Compound & Symmetry & Case & Functional & Result \\
\hline
V₆FeAu & Pm3̄, #200 & +1.2% shear strain between [110] and [001] & PBEsol & mean NN distance 2.342 Å; min. Fe–1NN distance 2.594 Å; distance from Fe to its farthest first-shell neighbor 2.619 Å \\
Sc₂SeTe₂ & - & isolated sheet & PBE & mean NN distance 2.796 Å; vertical height h between the lowest and highest atoms 6.697 Å; unit cell dimension a 4.065 Å; average nearest-neighbor distance at the 6-coordinate Sc site 2.894 Å \\
HfTaSi4 & F222 & +3.6% shear strain between [100] and [010] & PBE & mean NN distance 2.591 Å; min. Si–1NN distance 2.564 Å; distance from Si to its farthest first-shell neighbor 3.341 Å \\
NaCoZr₂F₁₁ & C2/m, #12 & +2% uniaxial strain along [010], other dimensions held & PBEsol & mean NN distance 2.039 Å; min. F–1NN distance 1.944 Å; distance from F to its farthest first-shell neighbor 2.517 Å \\
Ta₂Nb₂Si₃Ge & Pm, #6 & +1.5% biaxial strain in the (001) plane, other dimensions held & PBEsol & mean NN distance 2.664 Å; min. Ta–1NN distance 2.651 Å; distance from Ta to its farthest first-shell neighbor 3.277 Å \\
GeSi3O8 & C2/m & +2.25% biaxial strain in the (010) plane, other dimensions held & PBE & mean NN distance 1.792 Å; min. Ge–1NN distance 1.879 Å; distance from Ge to its farthest first-shell neighbor 1.984 Å \\
BaFe₂P₂O₈ & P1̄, #2 & +2.4% uniaxial strain along [010], other dimensions held & r²SCAN & mean NN distance 1.724 Å; min. Ba–1NN distance 2.869 Å; distance from Ba to its farthest first-shell neighbor 3.592 Å \\
GeSb2S4 & - & sheet, -2.4% uniaxial strain in its plane, at right angles to a shortest lattice vector & rev-vdW-DF2 & mean NN distance 2.631 Å; vertical height h between the lowest and highest atoms 10.15 Å; min. S–1NN distance 2.471 Å; distance from S to its farthest first-shell neighbor 2.887 Å; in-plane strain perpendicular to the loading direction 0.827 % \\
Hf4PtSi3 & Pm & on the lattice of Ti4PtSi3 & PBE & mean NN distance 2.502 Å; average nearest-neighbor distance at the 7-coordinate Hf site 2.680 Å \\
SnCdO2 & Cmc21 & on the lattice of SnGeO2 & rev-vdW-DF2 & mean NN distance 2.180 Å; average nearest-neighbor distance at the 2-coordinate Cd site 2.389 Å \\
In₆P₃As₂Sb & P3m1, #156 & -1.5% biaxial strain in the (0001) plane, other dimensions held & PBEsol & mean NN distance 2.565 Å; min. P–1NN distance 2.516 Å; distance from P to its farthest first-shell neighbor 2.562 Å \\
Cd₂SnGeS₄ & - & isolated sheet & LDA & mean NN distance 2.603 Å; vertical height h between the lowest and highest atoms 8.154 Å; unit cell dimension a 3.782 Å; b lattice parameter 3.882 Å; average nearest-neighbor distance at the 5-coordinate Cd site 2.697 Å \\
MoCo₂ & Fd3̄m, #227 & on the lattice of TaCo2 & PBE & mean NN distance 2.512 Å; average nearest-neighbor distance at the 16-coordinate Mo site 2.817 Å \\
In2Ga6Te3Se5 & P3m1 & +3.6% shear strain between [1-100] and [0001] & r2SCAN+D3(BJ) & mean NN distance 2.531 Å; min. In–1NN distance 2.625 Å; distance from In to its farthest first-shell neighbor 2.780 Å \\
KNaTiO₃ & C2/c, #15 & +3% uniaxial strain along [010], other dimensions held & PBEsol & mean NN distance 2.079 Å; min. Na–1NN distance 2.326 Å; distance from Na to its farthest first-shell neighbor 2.386 Å \\
lanthanum aluminate (LaAlO₃) & R3m, #160 & on the lattice of InAlO3 & r²SCAN & mean NN distance 1.863 Å; average nearest-neighbor distance at the 6-coordinate La site 2.251 Å \\